Computed values

We ran DFT (LDA) on the point defect In_Sb⁰ in ordered Sb₀.₅As₁.₅In (P-6m2) (24-atom cell) and found that its average DOS within approximately ±0.4 eV of the Fermi level is 0.397 states/eV per atom.

We ran GFN1-xTB (tight binding) on the point defect I_Se (site 2 of 4) in W₃NbSe₈ (P-6m2) (1 in 24) and found that its average DOS within approximately ±0.4 eV of the Fermi level is 0.372 states/eV per atom.

We ran DFT-PBE on the point defect V_Hf⁰ in NbTa₂HfC₄ (Cmmm) (32-atom cell) and found that its average DOS within approximately ±0.4 eV of the Fermi level is 0.282 states/eV per atom.

When the point defect Ga_Zn in B2 ZnMn (Pm-3m) (1 in 16) is calculated with r²SCAN+rVV10, the average DOS within approximately ±0.4 eV of the Fermi level is 0.407 states/eV per atom, the net spin magnetization integrated over the cell is 0.000 Bohr magnetons and the highest spin magnetic moment among all atomic sites is 3.773 Bohr magnetons.

We ran DFT-PBEsol on the point defect Sb_Ta in Nb₂Ta₄N₃ (C2/m) (8.33% Sb) and found that its average DOS within approximately ±0.4 eV of the Fermi level is 0.402 states/eV per atom.

We ran DFT-r2SCAN on ordered Sn₀.₅Ge₀.₂₅Si₀.₂₅ (P3m1) and found that its average DOS within approximately ±0.4 eV of the Fermi level is 0.114 states/eV per atom.

When ZrHfCo₄Ge₄ (Cmmm) is calculated with DFT-PBE, the average DOS within approximately ±0.4 eV of the Fermi level is 0.726 states/eV per atom.

We ran DFT-PBE on the point defect Nb_Ta in TaWTiC₃ (I4mm) (1 in 5) and found that its average DOS within approximately ±0.4 eV of the Fermi level is 0.334 states/eV per atom.

We ran DFT-PBEsol on CdSnTe₂ (R-3m) (remark: doubtful) and found that its average DOS within approximately ±0.4 eV of the Fermi level is 0.254 states/eV per atom.

We ran TPSS on Sn substituting for Ti in rock-salt TiN (Fm-3m) (1 in 16) and found that its average DOS within approximately ±0.4 eV of the Fermi level is 0.378 states/eV per atom.

When Zr substituting for Ta (3-fold site) in TaN (P-62m) (1 in 18) is calculated with DFT-PBEsol, the average DOS within approximately ±0.4 eV of the Fermi level is 0.091 states/eV per atom.

When the point defect In_Sn in ordered Sn₀.₂₅Si₀.₂₅Ge₀.₅ (P3m1) (25% In) is calculated with DFT-PBE, the average DOS within approximately ±0.4 eV of the Fermi level is 0.145 states/eV per atom.

We ran PBE+D3(BJ) on the point defect As_S in Hf₂SSe₂Te (P3m1) (1 in 4) and found that its average DOS within approximately ±0.4 eV of the Fermi level is 0.224 states/eV per atom.

We ran DFT-PBE on the point defect V_Hf⁰ (site 1 of 3) in Hf₃TiC₃N (R3m) (32-atom cell) and found that its average DOS within approximately ±0.4 eV of the Fermi level is 0.242 states/eV per atom.

We ran DFT-PBEsol on the point defect Zn_Co in PdCo₂ (P-3m1) (25% Zn) and found that its average DOS within approximately ±0.4 eV of the Fermi level is 1.031 states/eV per atom, its spin polarization P close to the Fermi level is -59.51 %, its net spin magnetization integrated over the cell is 5.501 Bohr magnetons and its highest spin magnetic moment among all atomic sites is 1.851 Bohr magnetons.

When the point defect V_Zr⁰ (site 4 of 4) in Zr₄Hf₂CN₅ (P3m1) (36-atom cell) is calculated with DFT-PBEsol, the average DOS within approximately ±0.4 eV of the Fermi level is 0.264 states/eV per atom.